When B₃O₃N (R32) is calculated with r2SCAN meta-GGA, the net moment is 0.00 μB/atom.
We ran r2SCAN meta-GGA on Ca₉C₂Sb₂Te (P-3m1) and found that its net moment is 0.00 μB/atom.
We ran r2SCAN+rVV10 on YSbSe4 (P21/m) and found that its net moment is 0.00 μB/atom.
When CsEu2F7 (C2/m) is calculated with r2SCAN+rVV10 (remark: the magnetic order is undecided), the net moment is 1.20 μB/atom.